DFT results

| formula | system | functional | remark | average binding energy per F with μ_F = E(HF, g) − ½ E(H$_2$, g), negative if exothermic [eV] |
|---|---|---|---|---|
| atomic F adlayer on the stepped Ir(211) surface | 9.6 F atoms/nm² | rev-vdW-DF2 | this method missed its lab check on pure metals | 0.03 |